{"compound": "LaCoBN", "space_group": "P4/nmm", "method": "r2SCAN", "(ρλ)_max (worst transport axis) [×10⁻¹⁶ Ω m²]": 35.7}
{"compound": "C15H14N2OS2", "space_group": "P-1, no. 2", "method": "r²SCAN+rVV10", "computed electronic band gap [eV]": 2.22}